Formula & System & Method & Lattice thermal cond. κ_latt ∥ c (T = 500 K, HSE06, Boltzmann eq.) [W/m-K] \\
\hline
w-AlN & temperature: 500 & DFT-HSE06 & 149.93 \\